Computed values

AlMe2(OiPr) adsorbed on bare AlN(10-10), non-dissociative adsorption, θ = 0.59 nm⁻² by r2SCAN+rVV10 (remark: at best metastable, as a reacted form is lower in r2SCAN+rVV10) => surface distortion energy 0.38 eV, E_def(adsorbate) 1.21 eV, interaction energy of the strained adsorbate and surface in the distortion/interaction analysis -5.68 eV, nonlocal dispersion contribution to the adsorption energy -0.52 eV
GeH4 adsorbed on bare Cu(111), coverage 1.14 per nm², intact by r2SCAN+rVV10 (remark: at best metastable, as a reacted form is lower in r2SCAN+rVV10) => surface distortion energy 0.02 eV, E_def(adsorbate) 0.04 eV, interaction energy of the strained adsorbate and surface in the distortion/interaction analysis -0.43 eV, nonlocal dispersion contribution to the adsorption energy -0.22 eV, zero-point energy change upon adsorption (ΔZPE) -0.01 eV, highest harmonic vibrational frequency of the adsorbate 2144 cm^-1
CF3COOH adsorbed on hydroxylated monoclinic HfO2(-111), with 2.3 terminal OH and 2.3 bridging OH per nm², coverage 0.76 per nm², intact by r2SCAN+rVV10 (remark: at best metastable, as a reacted form is lower in r2SCAN+rVV10; a bond of the surface opens) => surface distortion energy 1.48 eV, E_def(adsorbate) 2.08 eV, interaction energy of the strained adsorbate and surface in the distortion/interaction analysis -5.48 eV, nonlocal dispersion contribution to the adsorption energy -0.44 eV
HF adsorbed on amorphous Si2N2O with 1.7 NH2, 3.4 OH and 3.4 NH per nm², coverage 0.85 per nm², intact by r2SCAN+rVV10 (remark: one small patch, and a learned potential made the glass; the surface is metastable, as it has a lower form) => surface distortion energy 0.23 eV, E_def(adsorbate) 0.36 eV, interaction energy of the strained adsorbate and surface in the distortion/interaction analysis -1.50 eV, nonlocal dispersion contribution to the adsorption energy -0.08 eV, zero-point energy change upon adsorption (ΔZPE) 0.05 eV, highest harmonic vibrational frequency of the adsorbate 1857 cm^-1
TiN(111) with 1 ML NH on the next N sites and adsorbed CO2, non-dissociative adsorption, θ = 1.08 nm⁻² by r2SCAN+rVV10 (remark: an idealized termination; at best metastable, as a reacted form is lower in r2SCAN+rVV10) => surface distortion energy 0.02 eV, E_def(adsorbate) 0.00 eV, interaction energy of the strained adsorbate and surface in the distortion/interaction analysis -0.21 eV, nonlocal dispersion contribution to the adsorption energy -0.13 eV, zero-point energy change upon adsorption (ΔZPE) 0.01 eV, highest harmonic vibrational frequency of the adsorbate 2402 cm^-1
HF adsorbed on α-cristobalite SiO2(101) with 4.9 Si-H per nm², non-dissociative adsorption, θ = 0.61 nm⁻² by r2SCAN+rVV10 => surface distortion energy 0.05 eV, E_def(adsorbate) 0.01 eV, interaction energy of the strained adsorbate and surface in the distortion/interaction analysis -0.40 eV, nonlocal dispersion contribution to the adsorption energy -0.07 eV, zero-point energy change upon adsorption (ΔZPE) 0.07 eV, highest harmonic vibrational frequency of the adsorbate 3750 cm^-1
GeH4 adsorbed on the hydrogen-terminated Si0.5Ge0.5(100) surface with a (2×1) dimer reconstruction and a single H on each dimer atom, non-dissociative adsorption, θ = 0.82 nm⁻² by r2SCAN+rVV10 (remark: one random arrangement of the alloy) => surface distortion energy 0.00 eV, E_def(adsorbate) 0.00 eV, interaction energy of the strained adsorbate and surface in the distortion/interaction analysis -0.21 eV, nonlocal dispersion contribution to the adsorption energy -0.15 eV, zero-point energy change upon adsorption (ΔZPE) 0.03 eV, highest harmonic vibrational frequency of the adsorbate 2168 cm^-1
HfCp2Cl2 adsorbed on bare θ-TaN(0001), ending in Ta, non-dissociative adsorption, θ = 1.12 nm⁻² by r2SCAN+rVV10 (remark: partly dissociated, with a bond stretched by over 18%; the surface is metastable, as it has a lower form; at best metastable, as a reacted form is lower in r2SCAN+rVV10) => surface distortion energy 0.15 eV, E_def(adsorbate) 5.41 eV, interaction energy of the strained adsorbate and surface in the distortion/interaction analysis -8.88 eV, nonlocal dispersion contribution to the adsorption energy -0.93 eV
RuO4 adsorbed on single-layer WSe2 without a substrate, non-dissociative adsorption, θ = 0.66 nm⁻² by r2SCAN+rVV10 (remark: the gap nearly closes, so it's sensitive to the cell and method) => surface distortion energy 0.00 eV, E_def(adsorbate) 0.02 eV, interaction energy of the strained adsorbate and surface in the distortion/interaction analysis -0.48 eV, nonlocal dispersion contribution to the adsorption energy -0.27 eV, zero-point energy change upon adsorption (ΔZPE) 0.00 eV, highest harmonic vibrational frequency of the adsorbate 977 cm^-1
SiCl4 adsorbed on bare In0.5Ga0.5As(110), coverage 0.69 per nm², intact by r2SCAN+rVV10 (remark: the alloy is an ordered stand-in; at best metastable, as a reacted form is lower in r2SCAN+rVV10) => surface distortion energy 0.01 eV, E_def(adsorbate) 0.01 eV, interaction energy of the strained adsorbate and surface in the distortion/interaction analysis -0.52 eV, nonlocal dispersion contribution to the adsorption energy -0.32 eV, zero-point energy change upon adsorption (ΔZPE) 0.01 eV, highest harmonic vibrational frequency of the adsorbate 622 cm^-1
SiH3(NiPr2) on clean amorphous InGaZnO4, non-dissociative adsorption, θ = 0.86 nm⁻² by r2SCAN+rVV10 (remark: partly dissociated, with a bond stretched by over 18%; one small patch, and a learned potential made the glass; at best metastable, as a reacted form is lower in r2SCAN+rVV10; a bond of the surface opens) => surface distortion energy 2.05 eV, E_def(adsorbate) 3.79 eV, interaction energy of the strained adsorbate and surface in the distortion/interaction analysis -7.62 eV, nonlocal dispersion contribution to the adsorption energy -0.50 eV
H2O on fluorinated r-TiO2(110) with terminal and bridging F densities of 5.2 and 5.2 nm⁻², non-dissociative adsorption, θ = 0.87 nm⁻² by r2SCAN+rVV10 (remark: the surface is metastable, as it has a lower form) => surface distortion energy 0.93 eV, E_def(adsorbate) 0.01 eV, interaction energy of the strained adsorbate and surface in the distortion/interaction analysis -1.51 eV, nonlocal dispersion contribution to the adsorption energy -0.16 eV, zero-point energy change upon adsorption (ΔZPE) 0.14 eV, highest harmonic vibrational frequency of the adsorbate 3625 cm^-1
HfI4 on Ru(0001) precovered with 0.25 ML O in hcp sites, (2×2) cell, non-dissociative adsorption, θ = 0.99 nm⁻² by r2SCAN+rVV10 (remark: partly dissociated, with a bond stretched by over 18%; a bond of the surface opens) => surface distortion energy 1.81 eV, E_def(adsorbate) 3.06 eV, interaction energy of the strained adsorbate and surface in the distortion/interaction analysis -9.48 eV, nonlocal dispersion contribution to the adsorption energy -1.24 eV, zero-point energy change upon adsorption (ΔZPE) 0.02 eV, highest harmonic vibrational frequency of the adsorbate 182 cm^-1
SiH2I2 adsorbed on β-Si3N4(0001) with 6.0 F and 6.0 NH per nm², coverage 0.67 per nm², intact by r2SCAN+rVV10 => surface distortion energy 0.01 eV, E_def(adsorbate) 0.00 eV, interaction energy of the strained adsorbate and surface in the distortion/interaction analysis -0.49 eV, nonlocal dispersion contribution to the adsorption energy -0.33 eV, zero-point energy change upon adsorption (ΔZPE) 0.02 eV, highest harmonic vibrational frequency of the adsorbate 2315 cm^-1
CH4 adsorbed on bare W(110), coverage 0.88 per nm², intact by r2SCAN+rVV10 => surface distortion energy 0.00 eV, E_def(adsorbate) 0.00 eV, interaction energy of the strained adsorbate and surface in the distortion/interaction analysis -0.16 eV, nonlocal dispersion contribution to the adsorption energy -0.13 eV, zero-point energy change upon adsorption (ΔZPE) 0.00 eV, highest harmonic vibrational frequency of the adsorbate 3147 cm^-1
WCl6 adsorbed on Ir(111), with a quarter layer of O in fcc hollows (2×2), coverage 0.98 per nm², intact by r2SCAN+rVV10 (remark: partly dissociated, with a bond stretched by over 18%; at best metastable, as a reacted form is lower in r2SCAN+rVV10) => surface distortion energy 0.21 eV, E_def(adsorbate) 2.04 eV, interaction energy of the strained adsorbate and surface in the distortion/interaction analysis -3.89 eV, nonlocal dispersion contribution to the adsorption energy -0.84 eV
Zr(NMe2)4 adsorbed on bare Si(100), with buckled dimers (p(2×2)), non-dissociative adsorption, θ = 0.85 nm⁻² by r2SCAN+rVV10 => surface distortion energy 0.72 eV, E_def(adsorbate) 2.83 eV, interaction energy of the strained adsorbate and surface in the distortion/interaction analysis -7.96 eV, nonlocal dispersion contribution to the adsorption energy -0.86 eV
Si(nPr)Cl3 adsorbed on 4H-SiC(0001), with one OH on each top Si atom, non-dissociative adsorption, θ = 1.02 nm⁻² by r2SCAN+rVV10 (remark: an idealized termination) => surface distortion energy 0.01 eV, E_def(adsorbate) 0.02 eV, interaction energy of the strained adsorbate and surface in the distortion/interaction analysis -0.56 eV, nonlocal dispersion contribution to the adsorption energy -0.41 eV
phenol adsorbed on bare Mo(110), non-dissociative adsorption, θ = 0.89 nm⁻² by r2SCAN+rVV10 => surface distortion energy 0.25 eV, E_def(adsorbate) 1.63 eV, interaction energy of the strained adsorbate and surface in the distortion/interaction analysis -4.88 eV, nonlocal dispersion contribution to the adsorption energy -0.73 eV
ClF3 on an amorphous Al2O3 film surface with [OH] = 7.2 nm⁻², non-dissociative adsorption, θ = 0.90 nm⁻² by r2SCAN+rVV10 (remark: one small patch, and a learned potential made the glass; the surface is metastable, as it has a lower form; at best metastable, as a reacted form is lower in r2SCAN+rVV10) => surface distortion energy 0.55 eV, E_def(adsorbate) 0.40 eV, interaction energy of the strained adsorbate and surface in the distortion/interaction analysis -2.22 eV, nonlocal dispersion contribution to the adsorption energy -0.30 eV, zero-point energy change upon adsorption (ΔZPE) 0.02 eV, highest harmonic vibrational frequency of the adsorbate 631 cm^-1
MoO2Cl2 adsorbed on a free monolayer of MoS2, coverage 0.72 per nm², intact by r2SCAN+rVV10 => surface distortion energy 0.00 eV, E_def(adsorbate) 0.00 eV, interaction energy of the strained adsorbate and surface in the distortion/interaction analysis -0.41 eV, nonlocal dispersion contribution to the adsorption energy -0.30 eV, zero-point energy change upon adsorption (ΔZPE) 0.01 eV, highest harmonic vibrational frequency of the adsorbate 1031 cm^-1
O3 adsorbed on NH2/NH3-terminated GaN(0001), 3 NH2 and 1 NH3 per 4 top Ga atoms, non-dissociative adsorption, θ = 0.95 nm⁻² by r2SCAN+rVV10 (remark: the slab has an unscreened polarization field; at best metastable, as a reacted form is lower in r2SCAN+rVV10) => surface distortion energy 0.08 eV, E_def(adsorbate) 0.04 eV, interaction energy of the strained adsorbate and surface in the distortion/interaction analysis -0.60 eV, nonlocal dispersion contribution to the adsorption energy -0.14 eV, zero-point energy change upon adsorption (ΔZPE) 0.03 eV, highest harmonic vibrational frequency of the adsorbate 1141 cm^-1
HCl on hydroxylated β-Ga2O3(010) with 5.8 μ1-OH and 5.8 bridging OH per nm², non-dissociative adsorption, θ = 0.73 nm⁻² by r2SCAN+rVV10 (remark: at best metastable, as a reacted form is lower in r2SCAN+rVV10) => surface distortion energy 0.12 eV, E_def(adsorbate) 0.19 eV, interaction energy of the strained adsorbate and surface in the distortion/interaction analysis -0.85 eV, nonlocal dispersion contribution to the adsorption energy -0.10 eV, zero-point energy change upon adsorption (ΔZPE) 0.04 eV, highest harmonic vibrational frequency of the adsorbate 1549 cm^-1
H2Se on the hydroxylated (-111) facet of monoclinic-phase ZrO2 bearing 4.5 bridging OH nm⁻², non-dissociative adsorption, θ = 0.75 nm⁻² by r2SCAN+rVV10 (remark: at best metastable, as a reacted form is lower in r2SCAN+rVV10) => surface distortion energy 0.09 eV, E_def(adsorbate) 0.01 eV, interaction energy of the strained adsorbate and surface in the distortion/interaction analysis -0.78 eV, nonlocal dispersion contribution to the adsorption energy -0.21 eV, zero-point energy change upon adsorption (ΔZPE) 0.07 eV, highest harmonic vibrational frequency of the adsorbate 2404 cm^-1
benzotriazole adsorbed on bare Co(0001), non-dissociative adsorption, θ = 1.19 nm⁻² by r2SCAN+rVV10 => surface distortion energy 0.44 eV, E_def(adsorbate) 1.14 eV, interaction energy of the strained adsorbate and surface in the distortion/interaction analysis -3.46 eV, nonlocal dispersion contribution to the adsorption energy -0.89 eV
acetylacetone (enol) adsorbed on Ge(100)-(2×1), with one H on each dimer atom, non-dissociative adsorption, θ = 0.78 nm⁻² by r2SCAN+rVV10 => surface distortion energy 0.04 eV, E_def(adsorbate) 0.01 eV, interaction energy of the strained adsorbate and surface in the distortion/interaction analysis -0.51 eV, nonlocal dispersion contribution to the adsorption energy -0.39 eV